Calculated properties

## HfAsN in P4/nmm
WC results
N(E) within ~0.2 eV of EF: 0.134 states/eV per atom

## Sn2Ca2SiP in No. 99
GGA-PBEsol results
N(E) within ~0.2 eV of EF: 0.399 states/eV per atom
polycrystalline shear modulus in the Voigt-Reuss-Hill approximation: 24.12 GPa
Hill Young's modulus EH: 61.05 GPa
single-crystal elastic constant C11: 72.92 GPa
single-crystal elastic constant C12: 43.65 GPa
single-crystal elastic constant C13: 16.23 GPa